We ran spin-polarised G0W0@r2SCAN on CaVO2 (R-3m, no. 166) (start: r²SCAN) and found that its G0W0 quasiparticle energy of the lowest unoccupied d level measured from EC (r2SCAN start) is 0.06 eV.

We ran spin-polarised G0W0@r2SCAN on NiGeO3 (R-3) (start: r²SCAN) and found that its G0W0 quasiparticle energy of the lowest unoccupied d level measured from EC (r2SCAN start) is 0.82 eV.

We ran spin-polarised G0W0@r2SCAN on CaFeO2 (P-421m) (start: r²SCAN) and found that its G0W0 quasiparticle energy of the lowest unoccupied d level measured from EC (r2SCAN start) is 0.00 eV.

When murdochite-type Ni6MnO8 (Fm-3m, no. 225) (start: r²SCAN) is calculated with spin-polarised G0W0@r2SCAN, the G0W0 quasiparticle energy of the lowest unoccupied d level measured from EC (r2SCAN start) is 0.00 eV.

We ran spin-polarised G0W0@r2SCAN on beta-NaMnO2 (start: r²SCAN) and found that its G0W0 quasiparticle energy of the lowest unoccupied d level measured from EC (r2SCAN start) is 0.00 eV.

When MgCo2Mn2O8 (Imm2, no. 44) (start: r²SCAN) is calculated with spin-polarised G0W0@r2SCAN, the G0W0 quasiparticle energy of the lowest unoccupied d level measured from EC (r2SCAN start) is 0.00 eV.

We ran spin-polarised G0W0@r2SCAN on In2V2O7 (C2/m, no. 12) (start: r²SCAN) and found that its G0W0 quasiparticle energy of the lowest unoccupied d level measured from EC (r2SCAN start) is 0.00 eV.

When Mn(SeO3)2 (P21/c, no. 14) (start: r²SCAN) is calculated with spin-polarised G0W0@r2SCAN, the G0W0 quasiparticle energy of the lowest unoccupied d level measured from EC (r2SCAN start) is 0.00 eV.